First-principles data

With DFT (r2SCAN), we obtain for ScNiAl5 (P4/mmm) a ⟨q$_{Bader}$⟩(Sc) of 1.29 e, a ⟨q$_{Bader}$⟩(Ni) of -3.66 e and a ⟨q$_{Bader}$⟩(Al) of 0.48 e.

Calculations on orthorhombic Sc$_5$ZrPd$_6$ (Immm) with DFT (r2SCAN) yield a ⟨q$_{Bader}$⟩(Sc) of 1.60 e, a ⟨q$_{Bader}$⟩(Zr) of 1.62 e and a ⟨q$_{Bader}$⟩(Pd) of -1.60 e.

Calculations on tetragonal Cs$_3$(SeO$_4$)F (I4/mcm) with DFT (r2SCAN) yield a ⟨q$_{Bader}$⟩(Cs) of 0.90 e, a ⟨q$_{Bader}$⟩(Se) of 2.91 e, a ⟨q$_{Bader}$⟩(O) of -1.18 e and a ⟨q$_{Bader}$⟩(F) of -0.89 e.

Calculations on triclinic vanadyl molybdate (P1) with r²SCAN+U+rVV10 yield a ⟨q$_{Bader}$⟩(V) of 2.22 e, a ⟨q$_{Bader}$⟩(Mo) of 2.83 e and a ⟨q$_{Bader}$⟩(O) of -1.01 e.

With DFT (r2SCAN), we obtain for AuInGa4 (C2/m) a ⟨q$_{Bader}$⟩(Au) of -0.99 e, a ⟨q$_{Bader}$⟩(In) of 0.55 e and a ⟨q$_{Bader}$⟩(Ga) of 0.11 e.

With DFT (r2SCAN), we obtain for Sc3Ag2Zn3 (P-62m) a ⟨q$_{Bader}$⟩(Sc) of 1.55 e, a ⟨q$_{Bader}$⟩(Ag) of -1.38 e and a ⟨q$_{Bader}$⟩(Zn) of -0.63 e.

Calculations on Rh5Al (Cmmm) with DFT (r2SCAN) yield a ⟨q$_{Bader}$⟩(Rh) of -0.41 e and a ⟨q$_{Bader}$⟩(Al) of 2.05 e.

With r²SCAN+U, we obtain for MnV3O8 (C2) a ⟨q$_{Bader}$⟩(Mn) of 1.63 e, a ⟨q$_{Bader}$⟩(V) of 2.28 e and a ⟨q$_{Bader}$⟩(O) of -1.06 e.

With DFT (r2SCAN), we obtain for Sr2ScPd4Ge3 (P-4m2) a ⟨q$_{Bader}$⟩(Sr) of 1.38 e, a ⟨q$_{Bader}$⟩(Sc) of 1.51 e, a ⟨q$_{Bader}$⟩(Pd) of -0.87 e and a ⟨q$_{Bader}$⟩(Ge) of -0.27 e.

With DFT (r2SCAN), we obtain for TiPdAg (I4mm) a ⟨q$_{Bader}$⟩(Ti) of 1.51 e, a ⟨q$_{Bader}$⟩(Pd) of -0.94 e and a ⟨q$_{Bader}$⟩(Ag) of -0.57 e.

With DFT (r2SCAN), we obtain for Cs3CuSn4 (Pmmn) a ⟨q$_{Bader}$⟩(Cs) of 0.73 e, a ⟨q$_{Bader}$⟩(Cu) of -0.29 e and a ⟨q$_{Bader}$⟩(Sn) of -0.47 e.

With DFT (r2SCAN), we obtain for rhombohedral TiSbS$_2$ (R$\bar{3}$m) a ⟨q$_{Bader}$⟩(Ti) of 1.74 e, a ⟨q$_{Bader}$⟩(Sb) of 0.41 e and a ⟨q$_{Bader}$⟩(S) of -1.07 e.

With r²SCAN+U, we obtain for CaLa3Mn4O12 (Pm) a ⟨q$_{Bader}$⟩(Ca) of 1.62 e, a ⟨q$_{Bader}$⟩(La) of 2.16 e, a ⟨q$_{Bader}$⟩(Mn) of 1.85 e and a ⟨q$_{Bader}$⟩(O) of -1.29 e.

Calculations on LaY5Cu4 (P4/mmm) with DFT (r2SCAN) yield a ⟨q$_{Bader}$⟩(La) of -0.24 e, a ⟨q$_{Bader}$⟩(Y) of 1.34 e and a ⟨q$_{Bader}$⟩(Cu) of -1.62 e.

With r²SCAN+rVV10, we obtain for orthorhombic Na$_3$BaSr$_2$Sb$_3$ (Amm2) a ⟨q$_{Bader}$⟩(Na) of 0.77 e, a ⟨q$_{Bader}$⟩(Ba) of 1.24 e, a ⟨q$_{Bader}$⟩(Sr) of 1.39 e and a ⟨q$_{Bader}$⟩(Sb) of -2.11 e.

Calculations on TiCoPd (C2/m) with DFT (r2SCAN) yield a ⟨q$_{Bader}$⟩(Ti) of 1.42 e, a ⟨q$_{Bader}$⟩(Co) of -0.53 e and a ⟨q$_{Bader}$⟩(Pd) of -0.89 e.

Calculations on monoclinic Sr$_2$TiF$_7$ (P2$_1$/c) with r²SCAN+U yield a ⟨q$_{Bader}$⟩(Sr) of 1.74 e, a ⟨q$_{Bader}$⟩(Ti) of 2.20 e and a ⟨q$_{Bader}$⟩(F) of -0.81 e.

Calculations on trigonal Ti$_4$Al$_2$CO (P$\bar{3}$m1) with DFT (r2SCAN) yield a ⟨q$_{Bader}$⟩(Ti) of 1.29 e, a ⟨q$_{Bader}$⟩(Al) of -0.81 e, a ⟨q$_{Bader}$⟩(C) of -2.04 e and a ⟨q$_{Bader}$⟩(O) of -1.50 e.

With DFT (r2SCAN), we obtain for rhombohedral BaRuF$_6$ (R$\bar{3}$m) a ⟨q$_{Bader}$⟩(Ba) of 1.79 e, a ⟨q$_{Bader}$⟩(Ru) of 2.20 e and a ⟨q$_{Bader}$⟩(F) of -0.67 e.

Calculations on monoclinic Na$_3$Ag$_3$CuF$_8$ (C2/m) with r²SCAN+U yield a ⟨q$_{Bader}$⟩(Na) of 0.90 e, a ⟨q$_{Bader}$⟩(Ag) of 0.75 e, a ⟨q$_{Bader}$⟩(Cu) of 1.40 e and a ⟨q$_{Bader}$⟩(F) of -0.79 e.

Calculations on Cu3PO4 (P-3m1) with DFT (r2SCAN) yield a ⟨q$_{Bader}$⟩(Cu) of 0.70 e, a ⟨q$_{Bader}$⟩(P) of 3.86 e and a ⟨q$_{Bader}$⟩(O) of -1.49 e.

Calculations on monoclinic YP$_7$ (P2$_1$/c) with DFT (r2SCAN) yield a ⟨q$_{Bader}$⟩(Y) of 1.91 e and a ⟨q$_{Bader}$⟩(P) of -0.27 e.

Calculations on Cs2ThSnTe4 (P2/m) with r²SCAN+rVV10 yield a ⟨q$_{Bader}$⟩(Cs) of 0.75 e, a ⟨q$_{Bader}$⟩(Th) of 2.05 e, a ⟨q$_{Bader}$⟩(Sn) of 0.78 e and a ⟨q$_{Bader}$⟩(Te) of -1.08 e.

With r²SCAN+rVV10, we obtain for tetragonal DyScSb (P4/nmm) a ⟨q$_{Bader}$⟩(Dy) of 1.14 e, a ⟨q$_{Bader}$⟩(Sc) of 1.00 e and a ⟨q$_{Bader}$⟩(Sb) of -2.13 e.

With DFT (r2SCAN), we obtain for orthorhombic AcCuTh$_2$N$_4$ (Cmcm) a ⟨q$_{Bader}$⟩(Cu) of 0.38 e, a ⟨q$_{Bader}$⟩(Ac) of 2.00 e, a ⟨q$_{Bader}$⟩(Th) of 2.33 e and a ⟨q$_{Bader}$⟩(N) of -1.76 e.

With DFT (r2SCAN), we obtain for triclinic Rh(SO$_4$)F (P$\bar{1}$) a ⟨q$_{Bader}$⟩(Rh) of 1.62 e, a ⟨q$_{Bader}$⟩(S) of 4.07 e, a ⟨q$_{Bader}$⟩(O) of -1.28 e and a ⟨q$_{Bader}$⟩(F) of -0.57 e.

Calculations on rhombohedral RbAuF$_6$ (R$\bar{3}$) with DFT (r2SCAN) yield a ⟨q$_{Bader}$⟩(Rb) of 0.94 e, a ⟨q$_{Bader}$⟩(Au) of 2.21 e and a ⟨q$_{Bader}$⟩(F) of -0.53 e.

With r²SCAN+rVV10, we obtain for triclinic C$_{12}$H$_{14}$Br$_2$N$_2$PdS (P$\bar{1}$) a ⟨q$_{Bader}$⟩(N) of -1.33 e, a ⟨q$_{Bader}$⟩(H) of 0.08 e, a ⟨q$_{Bader}$⟩(Pd) of 0.46 e, a ⟨q$_{Bader}$⟩(C) of 0.16 e, a ⟨q$_{Bader}$⟩(S) of 0.13 e and a ⟨q$_{Bader}$⟩(Br) of -0.54 e.

Calculations on NdMgNi4H7 (F-43m) with DFT (r2SCAN) yield a ⟨q$_{Bader}$⟩(Nd) of 1.68 e, a ⟨q$_{Bader}$⟩(Mg) of 1.68 e, a ⟨q$_{Bader}$⟩(Ni) of 0.06 e and a ⟨q$_{Bader}$⟩(H) of -0.52 e.

With DFT (r2SCAN), we obtain for Cu7Ag (Fm-3m) a ⟨q$_{Bader}$⟩(Cu) of 0.03 e and a ⟨q$_{Bader}$⟩(Ag) of -0.18 e.

Calculations on hexagonal Ti$_4$AuAlC$_2$ (P$\bar{6}$m2) with DFT (r2SCAN) yield a ⟨q$_{Bader}$⟩(Ti) of 1.51 e, a ⟨q$_{Bader}$⟩(Au) of -1.10 e, a ⟨q$_{Bader}$⟩(Al) of -0.83 e and a ⟨q$_{Bader}$⟩(C) of -2.06 e.

With DFT (r2SCAN), we obtain for tetragonal MgTa$_4$Rh$_5$ (P4/mmm) a ⟨q$_{Bader}$⟩(Mg) of 1.57 e, a ⟨q$_{Bader}$⟩(Ta) of 1.16 e and a ⟨q$_{Bader}$⟩(Rh) of -1.24 e.